Simulation summary

Compound & Symmetry & System & Functional & net spin magnetization summed over all Al sites [electrons] & net spin magnetization summed over all Hf sites [electrons] & net spin magnetization summed over all O sites [electrons] \\
\hline
θ-Al2O3 & C2/m & Hf on Al's site next to a vacancy of O, charge 0, spin 1/2, on the Al site with 6 O at a mean 1.93 Å and the O site with 3 Al at a mean 1.79 Å, about Cs symmetry & r2SCAN on HSE06 geometries & 0.29 & 0.48 & 0.24 \\